{"formula": "CdYAsSe", "sg": "R3m, rhombohedral", "xc": "GGA-PBEsol", "elastic constant C13 [GPa]": 40.94, "elastic constant C33 [GPa]": 77.03, "elastic constant C44 [GPa]": 4.67, "Poisson's ratio (Hill average)": 0.423, "longitudinal speed of sound in a polycrystal [km/s]": 3.492, "transverse speed of sound in a polycrystal [km/s]": 1.275}
{"formula": "TaRh", "sg": "P4/mmm, tetragonal", "xc": "BEEF-vdW", "elastic constant C13 [GPa]": 171.8, "elastic constant C33 [GPa]": 375.1, "elastic constant C44 [GPa]": 111.2, "Poisson's ratio (Hill average)": 0.338, "longitudinal speed of sound in a polycrystal [km/s]": 4.855, "transverse speed of sound in a polycrystal [km/s]": 2.404}
{"formula": "ZrTiZn", "sg": "I4mm, tetragonal", "xc": "HSE06 hybrid DFT", "elastic constant C13 [GPa]": 91.35, "elastic constant C33 [GPa]": 153.3, "elastic constant C44 [GPa]": 108.9, "Poisson's ratio (Hill average)": 0.265, "longitudinal speed of sound in a polycrystal [km/s]": 5.598, "transverse speed of sound in a polycrystal [km/s]": 3.164}
{"formula": "MgY2Te4", "sg": "R-3m", "xc": "rVV10", "elastic constant C13 [GPa]": 16.23, "elastic constant C33 [GPa]": 49.09, "elastic constant C44 [GPa]": 12.59, "Poisson's ratio (Hill average)": 0.265}
{"formula": "Sr3PbS4", "sg": "P4/mmm, tetragonal", "xc": "GGA-PBEsol", "elastic constant C13 [GPa]": 18.40, "elastic constant C33 [GPa]": 126.7, "elastic constant C44 [GPa]": 21.88, "Poisson's ratio (Hill average)": 0.251, "longitudinal speed of sound in a polycrystal [km/s]": 4.576, "transverse speed of sound in a polycrystal [km/s]": 2.638}
{"formula": "Sc2SbTe", "sg": "R-3m, rhombohedral", "xc": "GGA-PBEsol", "elastic constant C13 [GPa]": 53.31, "elastic constant C33 [GPa]": 100.4, "elastic constant C44 [GPa]": 57.50, "Drude plasma energy (mean over directions) [eV]": 4.248, "Drude plasma energy (in the basal plane) [eV]": 4.334, "Drude plasma energy (along c) [eV]": 4.071}
{"formula": "MgAg2SiS4", "sg": "I-4, tetragonal", "xc": "r2SCAN meta-GGA", "elastic constant C13 [GPa]": 55.72, "elastic constant C33 [GPa]": 77.08, "elastic constant C44 [GPa]": 19.52, "Poisson's ratio (Hill average)": 0.378, "longitudinal speed of sound in a polycrystal [km/s]": 4.750, "transverse speed of sound in a polycrystal [km/s]": 2.103}
{"formula": "TiAlC2", "sg": "P4/mmm", "xc": "HSE06 hybrid DFT", "elastic constant C13 [GPa]": 147.3, "elastic constant C33 [GPa]": 393.1, "elastic constant C44 [GPa]": 104.2, "Poisson's ratio (Hill average)": 0.286, "longitudinal speed of sound in a polycrystal [km/s]": 9.699, "transverse speed of sound in a polycrystal [km/s]": 5.306}